Computed values

(010) monoclinic CaSb2 surface [P21/m, No. 11], 4.3 Å thick film; WC (remark: doubtful); mean density of states in a window of roughly ±0.2 eV centred on EF 0.862 states/eV per atom
orthorhombic MnFeNi2 [Pmmm, No. 47]; WC; mean density of states in a window of roughly ±0.2 eV centred on EF 1.837 states/eV per atom; Fermi velocity averaged over the Fermi surface 1.471 10⁵ m/s; spin polarization around the Fermi energy 2.46 %; maximum spin magnetic moment on a single atom 3.084 μB
orthorhombic NiRhCuAl [Pmm2, No. 25]; GGA-PBE; mean density of states in a window of roughly ±0.2 eV centred on EF 0.848 states/eV per atom; Fermi velocity averaged over the Fermi surface 2.751 10⁵ m/s
(001) FeB-type TiSi surface [Pnma, No. 62], 5.0 Å thick film; GGA-PBEsol; mean density of states in a window of roughly ±0.2 eV centred on EF 1.256 states/eV per atom